Computed values

Q: What does TM give for a neutral In vacancy defect (v<sub>In</sub>) (site 6 of 6) in In<sub>3</sub>N<sub>2</sub>P in P3m1, no. 156 (relative to the pure elements, supercell of 36 atoms) (remark: doubtful: it includes the strain energy of another functional's geometry)?
A: The defect formation enthalpy ΔH<sub>f</sub> is 4.7 eV.

Q: What does DFT (LDA) give for a neutral O interstitial in TlGeSbBr6 in P312 (27-atom cell, from the pure elements) (remark: doubtful: it includes the strain energy of another functional's geometry)?
A: The defect formation enthalpy ΔH<sub>f</sub> is 1.9 eV.

Q: What does AM05 give for a neutral Al vacancy (site 3 of 4) in Ga2Al4As3Sb3 in Pm (24-atom cell, from the pure elements) (remark: doubtful: it includes the strain energy of another functional's geometry)?
A: The defect formation enthalpy ΔH<sub>f</sub> is 1.8 eV.

Task: estimate the PET-MAD-S 1.6 (machine-learned potential) result for a neutral Pd vacancy defect (v<sub>Pd</sub>) in intermetallic ScPdGa<sub>5</sub> in P4/mmm, no. 123 (relative to the pure elements, supercell of 28 atoms).
Answer: defect formation enthalpy ΔH<sub>f</sub> 1.7 eV

Task: estimate the DFT-r2SCAN result for a neutral O vacancy (5-fold site) in Sr2CrNbO6 in C2/m (30-atom cell, from the pure elements) (remark: not the ground state).
Answer: defect formation enthalpy ΔH<sub>f</sub> 6.0 eV

Task: estimate the MACE-MPA-0 (machine-learned potential) result for a neutral Sr vacancy defect (v<sub>Sr</sub>) in intermetallic SrIrNiZn in R3m, no. 160 (relative to the pure elements, supercell of 32 atoms).
Answer: defect formation enthalpy ΔH<sub>f</sub> 2.6 eV

Task: estimate the r2SCAN+D3(BJ) result for a neutral S vacancy defect (v<sub>S</sub>) (6-fold site) in Sb<sub>2</sub>STe<sub>2</sub> in Cm, no. 8 (relative to the pure elements, supercell of 30 atoms) (remark: doubtful).
Answer: defect formation enthalpy ΔH<sub>f</sub> 1.7 eV

Q: What does PET-OMat-S (machine-learned potential) give for a neutral Ni vacancy defect (v<sub>Ni</sub>) (3-fold site) in titanium niobium nickel germanide (Ti<sub>4</sub>NbNi<sub>3</sub>Ge<sub>4</sub>) in Pm, no. 6 (relative to the pure elements, supercell of 24 atoms)?
A: The defect formation enthalpy ΔH<sub>f</sub> is 1.7 eV.

Task: estimate the r2SCAN-L result for neutral antisite Sn on the Ti sublattice (Sn<sub>Ti</sub>) (site 2 of 2) in intermetallic Ti<sub>2</sub>NbSn in Ama2, no. 40 (relative to the pure elements, supercell of 32 atoms) (remark: doubtful: it includes the strain energy of another functional's geometry).
Answer: defect formation enthalpy ΔH<sub>f</sub> 0.7 eV

Q: What does DFT-r2SCAN give for a neutral Cu vacancy defect (v<sub>Cu</sub>) (next to 8 Pd and 4 Sn) in cabriite (Pd<sub>2</sub>CuSn) (relative to the pure elements, supercell of 32 atoms)?
A: The defect formation enthalpy ΔH<sub>f</sub> is 0.3 eV.

Task: estimate the DFT-r2SCAN result for a neutral Zr vacancy defect (v<sub>Zr</sub>) (14-fold site) in zirconium gallium oxide (Zr<sub>3</sub>GaO) in Cmcm, no. 63 (relative to the pure elements, supercell of 30 atoms).
Answer: defect formation enthalpy ΔH<sub>f</sub> 2.5 eV

Q: What does DFT-PBEsol give for neutral antisite Ga on the Pd sublattice (Ga<sub>Pd</sub>) in intermetallic MgRhPdGa in F-43m, no. 216 (relative to the pure elements, supercell of 32 atoms)?
A: The defect formation enthalpy ΔH<sub>f</sub> is 2.0 eV.

Q: What does DFT-r2SCAN give for neutral antisite Si on the C sublattice (Si<sub>C</sub>) (site 4 of 4) in GeSiC in P1, no. 1 (relative to the pure elements, supercell of 48 atoms)?
A: The defect formation enthalpy ΔH<sub>f</sub> is -0.6 eV.

Task: estimate the DFT-r2SCAN result for a neutral Sb vacancy defect (v<sub>Sb</sub>) in NiSbO<sub>2</sub> in C222<sub>1</sub>, no. 20 (relative to the pure elements, supercell of 32 atoms).
Answer: defect formation enthalpy ΔH<sub>f</sub> 0.1 eV

Q: What does r2SCAN+SOC give for a neutral Pt vacancy defect (v<sub>Pt</sub>) in intermetallic MgScRhPt in F-43m, no. 216 (relative to the pure elements, supercell of 32 atoms)?
A: The defect formation enthalpy ΔH<sub>f</sub> is 2.7 eV.

Task: estimate the DFT-r2SCAN result for a neutral Rh vacancy (site 1 of 3) in Sr2Rh4InAs3 in P-4m2 (30-atom cell, from the pure elements).
Answer: defect formation enthalpy ΔH<sub>f</sub> 1.0 eV

Task: estimate the MACE-MPA-0 (machine-learned potential) result for a neutral Zn vacancy defect (v<sub>Zn</sub>) in intermetallic ScPdZn<sub>4</sub> in F-43m, no. 216 (relative to the pure elements, supercell of 24 atoms).
Answer: defect formation enthalpy ΔH<sub>f</sub> 0.2 eV

Task: estimate the DFT-PBEsol result for a neutral Cu-on-Ta antisite in TaCu4Zn5 in P4/mmm (40-atom cell, from the pure elements).
Answer: defect formation enthalpy ΔH<sub>f</sub> 0.6 eV

Task: estimate the DFT-r2SCAN result for neutral antisite Al on the Rh sublattice (Al<sub>Rh</sub>) in intermetallic TaRh<sub>2</sub>Al in I4/mmm, no. 139 (relative to the pure elements, supercell of 32 atoms).
Answer: defect formation enthalpy ΔH<sub>f</sub> 1.9 eV

Q: What does DFT-HSE06 give for a neutral C vacancy defect (Va<sub>C</sub>) in vanadium gold aluminum carbide (V<sub>4</sub>AuAlC<sub>2</sub>) in P-6m2, no. 187 (relative to the pure elements, supercell of 32 atoms) (remark: doubtful: it includes the strain energy of another functional's geometry)?
A: The defect formation enthalpy ΔH<sub>f</sub> is 3.1 eV.

Task: estimate the r2SCAN+rVV10 result for a neutral Co vacancy defect (v<sub>Co</sub>) (next to 11 Co and 1 Ta) in intermetallic TaCo<sub>8</sub> in I4/mmm, no. 139 (supercell size: 27 atoms, chemical potential limit: Ta-rich) (remark: doubtful: it includes the strain energy of another functional's geometry).
Answer: defect formation enthalpy ΔH<sub>f</sub> 1.8 eV

Q: What does r2SCAN-L give for neutral antisite Mo on the Cr sublattice (Mo<sub>Cr</sub>) in intermetallic Mo<sub>3</sub>Cr in Pm-3n, no. 223 (supercell size: 32 atoms, chemical potential limit: Mo-rich) (remark: doubtful: it includes the strain energy of another functional's geometry)?
A: The defect formation enthalpy ΔH<sub>f</sub> is 0.6 eV.

Q: What does DFT-PBEsol give for a neutral Ta vacancy defect (v<sub>Ta</sub>) (next to 3 C and 3 N) in Ta<sub>4</sub>WC<sub>2</sub>N<sub>3</sub> in Cm, no. 8 (relative to the pure elements, supercell of 30 atoms)?
A: The defect formation enthalpy ΔH<sub>f</sub> is 4.7 eV.

Q: What does SevenNet-l3i5 (machine-learned potential) give for neutral antisite Ti on the Al sublattice (Ti<sub>Al</sub>) in intermetallic TiMo<sub>5</sub>PtAl in Pmm2, no. 25 (relative to the pure elements, supercell of 32 atoms)?
A: The defect formation enthalpy ΔH<sub>f</sub> is 0.4 eV.